Simulation summary

zincblende beryllium telluride by r2SCAN meta-GGA => total magnetic moment per atom 0.00 μB/atom
tetragonal SrRuO₄ (I4₁/a, #88) by r2SCAN meta-GGA => calculated VBM–CBM gap 0.89 eV
MnIr2Al4 (R-3m) by r2SCAN meta-GGA => density ρ 8.71 g/cm3, formation energy ΔEcp relative to the most competing phases -63 meV/atom, cohesive energy per atom 5.40 eV atom⁻¹, N(EF) 0.26 per eV per atom
Ca4YO(BO3)3 (Cm) by Boltzmann equation in r2SCAN => proportion of κL due to wave-like phonon tunnelling at 300 K (Boltzmann equation, r2SCAN) 34.00 %, lattice thermal conductivity anisotropy κ_max/κ_min at 300 K (r2SCAN) 1.4, lowest directional κL at 300 K (r2SCAN) 1.59 W/m·K, mean fractional phonon linewidth ⟨Γ/ω⟩ at T = 300 K from r²SCAN 5.7 %, average lattice thermal conductivity at 300 K from the Boltzmann transport equation with r2SCAN 1.83 W/m·K [lab value: thermal conductivity = 3.01 W/(m K) (single crystal, along Z, 293 K, along dielectric axis Z)]
monoclinic YTiNbO₆ (P2₁/c, #14) by HSE06 hybrid DFT => calculated smallest direct band-gap energy Eg,dir 4.95 eV, calculated Eg^SOC 4.95 eV
rhombohedral Li₅MgIn₂ (R3̄m, #166) by r2SCAN meta-GGA => shear modulus 22 GPa, E 53 GPa
Al8SbAs7 (F-43m) by phonons at Γ and the response to a field (r2SCAN) => static relative permittivity supplied to AMSET 10.5, effective polar optical phonon energy ħω_po 48 meV
tetragonal CuIn₂AsTe₂ (I4̄m2, #119), temperature: 300, mass of: Cu, mass: 107.9 by Boltzmann equation in r2SCAN+rVV10, with Cu's mass set to 107.9 => off-diagonal share of the phonon thermal conductivity at 300 K from r2SCAN Boltzmann transport with one atomic species assigned a different mass 1.00 %, 4-phonon to total scattering rate ratio τ_4ph⁻¹/τ_tot⁻¹ for heat-carrying modes with one element's mass rescaled (phonon BTE, r2SCAN, 300 K) 16.0 %, Λ50 at 300 K (phonon BTE, r2SCAN, mass of one element changed) 221.7 nm, κL along a at 300 K (BTE, r2SCAN, one element's mass modified) 7.96 W/m·K, κL along b at 300 K (r2SCAN, phonon BTE, modified mass for one element) 7.96 W/m·K, c-axis lattice thermal conductivity at 300 K from the Boltzmann transport equation in r2SCAN with the atomic mass of one element altered 5.89 W/m·K
tetragonal AgZnInSe₃ (I4̄2d, #122), temperature: 300 by Boltzmann equation in r2SCAN+rVV10 => average lattice thermal conductivity at 300 K from the Boltzmann transport equation with r2SCAN 1.03 W/m·K, minimum principal component of κph(300 K) from the BTE at the r²SCAN level 0.94 W/m·K, ratio of κL in the most conductive direction to that in the least conductive at 300 K (Boltzmann transport, r²SCAN) 1.13, mean relative phonon linewidth at 300 K (dispersion-corrected r2SCAN) 3.9 %, proportion of κ_lat due to interband phonon tunnelling at 300 K (r2SCAN with vdW interactions) 17.76 %
monoclinic Cu₃HgI₃ (C2/m, #12) by DD-r2SCANH with spin-orbit coupling => energy by which the lowest direct gap exceeds the band gap with the DD-r2SCANH functional 0.09 eV
3R-molybdenum disulfide by r2SCAN+rVV10 => density ρ 4.92 g/cm3, formation energy ΔEcp relative to the most competing phases -257 meV/atom, cohesive energy per atom 5.02 eV atom⁻¹ [lab value: density = 5.0098 g/cm³ (3R, single crystal); MoS2 (P63/mmc): cohesive energy = 5.13 eV per atom (heats of formation)]
Ta2CrB2 (P4/mbm), (201) surface, no spin by r2SCAN meta-GGA => surface formation energy 3.53 J/m²
orthorhombic CeFe₂Ga₈ (Pbam, #55) by r2SCAN meta-GGA => total magnetic moment per atom 0.00 μB/atom
cubic Pt₃Tl (Pm3̄m, #221) by r2SCAN meta-GGA => density ρ 19.53 g/cm3, formation energy ΔEcp relative to the most competing phases 48 meV/atom, cohesive energy per atom 4.81 eV atom⁻¹, N(EF) 0.86 per eV per atom
cubic AuCd₃ (Pm3̄m, #221) by r2SCAN meta-GGA => bulk modulus B 80 GPa
tetragonal CuZn₂AlS₄ (I4̄, #82) by r2SCAN+rVV10 => calculated Kane energy at the minimum direct band gap 3.02 eV